PBE0-D3(BJ)/SMD//B3LYP-D4 with no outer waters and a literature proton hydration energy run on reaction [Co(NH2OH)(H2O)5]²⁺ ⇌ [Co(NH2OH)(OH)(H2O)4]⁺ + H⁺ in aqueous solution, ligand, in any protonation state: hydroxylamine (remark: the same calculation in ωB97M-V/SMD missed its lab check; the method's mean absolute error on like measurements is 4.1 log units) finished: pKa at 25 °C = 6.6
PBE0-D3(BJ)/SMD//B3LYP-D4 with no outer waters and a literature proton hydration energy run on deprotonation of aqueous [MoO2(C2H3O2)(OH)(H2O)2] to give [MoO3(C2H3O2)]⁻, 2 H2O and H⁺, ligand, in any protonation state: acetate (remark: the same calculation in ωB97M-V/SMD missed its lab check; the method's mean absolute error on like measurements is 4.1 log units) finished: pKa at 25 °C = -1.3
r²SCAN-D4/SMD//B3LYP-D4 with no outer waters and a literature proton hydration energy run on dissociation of [Cr(HO2)2(H2O)4]⁺ into [Cr(HO2)2(OH)(H2O)3] and H⁺ in aqueous solution, ligand, in any protonation state: peroxide (remark: the same calculation in ωB97M-V/SMD missed its lab check; the method's mean absolute error on like measurements is 4.0 log units) finished: pKa at 25 °C = 4.4
PBE0-D3(BJ)/SMD//B3LYP-D4 with 12 explicit outer waters run on formation of the [Ta(C2O4)(OH)4]⁻ anion by H⁺ release from aqueous [Ta(C2O4)(OH)3(H2O)], ligand, in any protonation state: oxalate (remark: the same calculation in ωB97M-V/SMD missed its lab check; the method's mean absolute error on like measurements is 2.2 log units) finished: pKa at 25 °C = -0.5
r²SCAN-D4/SMD//B3LYP-D4 with 12 explicit outer waters run on dissociation of [VOF2(H2O)3]⁺ into [VOF2(OH)(H2O)2] and H⁺ in aqueous solution (remark: the same calculation in ωB97M-V/SMD missed its lab check; the method's mean absolute error on like measurements is 2.6 log units; a species may have a lower form) finished: pKa at 25 °C = -0.6
PBE0-D3(BJ)/SMD//B3LYP-D4 with no outer waters and a literature proton hydration energy run on the aqueous equilibrium [Ni(C6H5O2)(H2O)4]⁺ ⇌ [Ni(C6H4O2)(H2O)4] + H⁺, ligand, in any protonation state: catecholate (remark: the same calculation in ωB97M-V/SMD missed its lab check; the method's mean absolute error on like measurements is 4.1 log units; a structure keeps a stray imaginary mode) finished: pKa at 25 °C = 7.1
ωB97M-V/C-PCM//B3LYP-D4 with no outer waters and a literature proton hydration energy run on dissociation of [WO2(O2)(OH)]⁻ into [WO3(O2)]²⁻ and H⁺ in water, ligand, in any protonation state: peroxide (remark: the same calculation in ωB97M-V/SMD missed its lab check) finished: pKa at 25 °C = 13.6
r²SCAN-D4/SMD//B3LYP-D4 with no outer waters and a literature proton hydration energy run on the aqueous equilibrium [Al(SO4)(H2O)5]⁺ ⇌ [Al(SO4)(OH)(H2O)4] + H⁺, ligand, in any protonation state: sulfate (remark: the same calculation in ωB97M-V/SMD missed its lab check; the method's mean absolute error on like measurements is 4.0 log units) finished: pKa at 25 °C = 1.6
r²SCAN-D4/SMD//B3LYP-D4 with no outer waters and a literature proton hydration energy run on aqueous equilibrium [Ce(HO2)(H2O)7]³⁺ ⇌ [Ce(O2)(H2O)6]²⁺ + H2O + H⁺, ligand, in any protonation state: peroxide (remark: the same calculation in ωB97M-V/SMD missed its lab check; the method's mean absolute error on like measurements is 4.0 log units; a structure keeps a stray imaginary mode) finished: pKa at 25 °C = -7.4
PBE0-D3(BJ)/SMD//B3LYP-D4 with no outer waters and a literature proton hydration energy run on the aqueous equilibrium [MoO2(C3H3O4)(OH)(H2O)] ⇌ [MoO2(C3H2O4)(OH)(H2O)]⁻ + H⁺, ligand, in any protonation state: malonate (remark: the same calculation in ωB97M-V/SMD missed its lab check; the method's mean absolute error on like measurements is 4.1 log units) finished: pKa at 25 °C = -1.5
r²SCAN-D4/SMD//B3LYP-D4 with no outer waters and a literature proton hydration energy run on the aqueous equilibrium [Sc(H2O)7]³⁺ ⇌ [Sc(OH)(H2O)5]²⁺ + H2O + H⁺ (remark: the same calculation in ωB97M-V/SMD missed its lab check; the method's mean absolute error on like measurements is 4.0 log units) finished: pKa at 25 °C = -1.5
PBE0-D3(BJ)/SMD//B3LYP-D4 with no outer waters and a literature proton hydration energy run on reaction [Ga(C6H5O2)(H2O)4]²⁺ ⇌ [Ga(C6H4O2)(H2O)4]⁺ + H⁺ in aqueous solution, ligand, in any protonation state: catecholate (remark: the same calculation in ωB97M-V/SMD missed its lab check; the method's mean absolute error on like measurements is 4.1 log units) finished: pKa at 25 °C = -3.7
ωB97M-V/SMD//B3LYP-D4 with 12 explicit outer waters run on H⁺ release from [Co(H2O)6]³⁺ to form [Co(OH)(H2O)5]²⁺ in aqueous solution (remark: this method missed its lab check; the method's mean absolute error on like measurements is 1.6 log units) finished: pKa at 25 °C = 1.0, standard Gibbs energy of reaction at 25 °C = 5.9 kJ/mol
LC-ωPBE-D3(BJ)/SMD//B3LYP-D4 with no outer waters and a literature proton hydration energy run on formation of the [Cu(C6H4O2)(OH)(H2O)]⁻ anion by H⁺ release from aqueous [Cu(C6H4O2)(H2O)2], ligand, in any protonation state: catecholate (remark: the same calculation in ωB97M-V/SMD missed its lab check; the method's mean absolute error on like measurements is 4.1 log units; a ligand is largely a radical, so the oxidation state is only formal) finished: pKa at 25 °C = 7.8
LC-ωPBE-D3(BJ)/SMD//B3LYP-D4 with no outer waters and a literature proton hydration energy run on reaction [Cu(C2H8N2)(H2O)3]²⁺ ⇌ [Cu(C2H8N2)(OH)(H2O)2]⁺ + H⁺ in aqueous solution, ligand, in any protonation state: ethylenediamine (remark: the same calculation in ωB97M-V/SMD missed its lab check; the method's mean absolute error on like measurements is 4.1 log units) finished: pKa at 25 °C = 8.5
PBE0-D3(BJ)/SMD//B3LYP-D4 with no outer waters and a literature proton hydration energy run on formation of the [MoOCl(OH)3(H2O)]⁻ anion by H⁺ release from aqueous [MoOCl(OH)2(H2O)2] (remark: the same calculation in ωB97M-V/SMD missed its lab check; the method's mean absolute error on like measurements is 4.1 log units) finished: pKa at 25 °C = 4.3
ωB97M-V/C-PCM//B3LYP-D4 with no outer waters and a literature proton hydration energy run on aqueous-phase H⁺ dissociation step from C2HO4⁻ to C2O4²⁻, ligand, in any protonation state: oxalate (remark: the same calculation in ωB97M-V/SMD missed its lab check) finished: pKa at 25 °C = 12.3
LC-ωPBE-D3(BJ)/SMD//B3LYP-D4 with no outer waters and a literature proton hydration energy run on dissociation of [B(HO2)(OH)3]⁻ into [B(O2)(OH)3]²⁻ and H⁺ in water, ligand, in any protonation state: peroxide (remark: the same calculation in ωB97M-V/SMD missed its lab check; the method's mean absolute error on like measurements is 4.1 log units) finished: pKa at 25 °C = 25.4
PBE0-D3(BJ)/SMD//B3LYP-D4 with 12 explicit outer waters run on formation of the [Sb(C2H4NO2)(OH)3]⁻ anion by H⁺ release from aqueous [Sb(C2H4NO2)(OH)2(H2O)], ligand, in any protonation state: glycinate (remark: the same calculation in ωB97M-V/SMD missed its lab check; the method's mean absolute error on like measurements is 2.2 log units; a species may have a lower form) finished: pKa at 25 °C = 6.2
ωB97M-V/SMD//B3LYP-D4 with no outer waters and a literature proton hydration energy run on H⁺ release from [Ru(C6H5N3)(H2O)5]³⁺ to form [Ru(C6H5N3)(OH)(H2O)4]²⁺ in aqueous solution, ligand, in any protonation state: benzotriazole (remark: this method missed its lab check; the method's mean absolute error on like measurements is 4.1 log units) finished: pKa at 25 °C = -7.8, standard Gibbs energy of reaction at 25 °C = -44.4 kJ/mol
r²SCAN-D4/SMD//B3LYP-D4 with no outer waters and a literature proton hydration energy run on reaction C3H11N2⁺(aq) ⇌ C3H10N2(aq) + H⁺(aq), ligand, in any protonation state: 1,3-diaminopropane (remark: the same calculation in ωB97M-V/SMD missed its lab check; the method's mean absolute error on like measurements is 3.4 log units) finished: pKa at 25 °C = 11.5
ωB97M-V/SMD//B3LYP-D4 with no outer waters and a literature proton hydration energy run on aqueous equilibrium C2H6O7P2²⁻ ⇌ C2H5O7P2³⁻ + H⁺, ligand, in any protonation state: 1-hydroxyethane-1,1-diphosphonate (remark: this method missed its lab check; the method's mean absolute error on like measurements is 3.0 log units) finished: pKa at 25 °C = 8.8, standard Gibbs energy of reaction at 25 °C = 50.5 kJ/mol
ωB97M-V/SMD//B3LYP-D4 with 12 explicit outer waters run on the aqueous equilibrium [Mn(HO2)(H2O)5]⁺ ⇌ [Mn(HO2)(OH)(H2O)4] + H⁺, ligand, in any protonation state: peroxide (remark: this method missed its lab check; the method's mean absolute error on like measurements is 1.6 log units) finished: pKa at 25 °C = 9.3, standard Gibbs energy of reaction at 25 °C = 53.1 kJ/mol
DLPNO-CCSD(T)/CBS//B3LYP-D4 plus ωB97M-V/SMD solvation with no outer waters and a literature proton hydration energy run on aqueous hydrolysis step [Si(C2H4NO2)(OH)4]⁻ + H2O → [Si(C2H4NO2)(OH)5]²⁻ + H⁺, ligand, in any protonation state: glycinate (remark: the same calculation in ωB97M-V/SMD missed its lab check; the method's mean absolute error on like measurements is 4.4 log units) finished: pKa at 25 °C = 25.2